c-Si, platinum–oxygen defect pair (Pt_Si–O_i), charge -1, spin 1/2, about Cs symmetry, nucleus: Si with 4 Si at 2.36 to 2.37 Å, 5.92 Å from the atom with the most spin, mean of 2 alike; HSE06 (remark: sensitive to the k-mesh; rough, as it's sensitive to the k-mesh; the isotropic part lacks core polarization); ²⁹Si principal hyperfine coupling constant (smallest in magnitude) -29.5 MHz; median-magnitude eigenvalue of A(²⁹Si) -30.3 MHz; silicon-29 hyperfine interaction along the principal axis of strongest coupling -42.2 MHz